{"compound": "threefold-coordinated Si atom (O_3≡Si•) near the interface of SiO₂ on Si(001) (model 2)", "system": "within non-crystalline SiO₂, 2.6 Å from interface no. 1", "method": "r2SCAN", "remark": "one site in one model; shallow levels aren't counted", "stable charge across the gap of Si [e]": 0.00}